Calculated properties

stannite Cu₂ZnSiTe₄ (I4̄2m, No. 121), substitutional Pb impurity at the Si site, 1 in 5
functional: PET-MAD-S 1.6 (machine-learned potential)
energy of substitution: 0.09 eV

BaCu2O4 (I41/a), Cl substituting for O, 1 in 16
functional: PBEsol
energy of substitution: 1.00 eV

K2FeC4O4 (Fddd), Co substituting for Fe, 1 in 4
functional: HSE06
remark: doubtful: it includes the strain energy of another functional's geometry
energy of substitution: 1.46 eV

Ge₅Si₇ (P4̄m2, No. 115), substitutional Sn impurity at the Si site (site 1 of 4), 1 in 28
functional: rev-vdW-DF2
remark: doubtful: it includes the strain energy of another functional's geometry
energy of substitution: 0.35 eV

Sn₇Ge₂Si₅ (R3m, No. 160), substitutional Al impurity at the Ge site (next to 1 Si and 3 Sn), 1 in 6
functional: PET-OMat-S (machine-learned potential)
energy of substitution: 0.32 eV

La₂W₂O₉ (P1̄, No. 2), substitutional Pr impurity at the La site (site 1 of 2), 1 in 4
functional: r2SCAN
remark: doubtful: it includes the strain energy of another functional's geometry
energy of substitution: 0.18 eV

D022 NbPd₃ (I4/mmm, No. 139), substitutional Cd impurity at the Nb site, 1 in 9
functional: PBEsol
energy of substitution: 0.64 eV

PbCd3Se2Te2 (Cm), Sb substituting for Te (next to 4 Cd), 1 in 8
functional: rev-vdW-DF2
remark: doubtful: it includes the strain energy of another functional's geometry
energy of substitution: 1.32 eV